Simulation summary

With WC, we obtain for FeNi5W2 (I4/mmm) (remark: doubtful: it includes the strain energy of another functional's geometry) an alloy formation enthalpy from the Pm-3m parent compounds Fe3W and Ni3W of -64.50 meV/atom. With MACE-MPA-0 (machine-learned potential), we obtain for Fe2NiW (P4/mmm) an alloy formation enthalpy from the Pm-3m parent compounds Fe3W and Ni3W of -77.79 meV/atom.